Computed values

r²SCAN run on InGaF4 [P21/c] finished: E_f = -2.6 eV atom⁻¹
r²SCAN run on rhombohedral Mg-Cu-Ga compound Mg₂Cu₃Ga(11-20) surface [No. 166] finished: work function φ = 4.1 eV
r²SCAN run on hexagonal indium rhenium nitride (InRe₃N₆) [No. 193], elements: metals finished: minimum swap energy ΔE_swap over pairs of unlike atoms = 8.75 eV
HSE06 run on orthorhombic barium lutetium sulfide (BaLu₂S₄) [No. 62] finished: calculated smallest valence-to-conduction band separation at the same k-point = 2.60 eV, calculated band-gap energy (incl. SOC) = 2.58 eV
the study of doping limits (r2SCAN, against HSE06's band edges) run on KSbO3-type KBiO₃ finished: n-type Fermi-level pinning position below the conduction band edge = -1.35 eV, p-type doping limit relative to the valence band maximum = 1.89 eV
r2SCAN+rVV10 run on Gd3Ir2Te [Pmn21], (010) surface finished: work function φ = 4.5 eV
r²SCAN run on tetragonal MoO(PO₄) [No. 85] finished: E_f = -2.2 eV atom⁻¹
r2SCAN+rVV10 run on Sn [I4/mmm] (remark: with most of the surface rearranged) finished: area-weighted mean surface energy from the Wulff construction = 0.56 J m⁻², flatness of the equilibrium crystal habit = 1, degree of elongation of the equilibrium particle shape = 1.03, Wadell sphericity of the Wulff polyhedron = 0.98, nanoparticle formation energy (size 5 nm) = 0.249 eV atom⁻¹ [experimental value: Sn (I41/amd): mean surface energy 0.69 J/m²]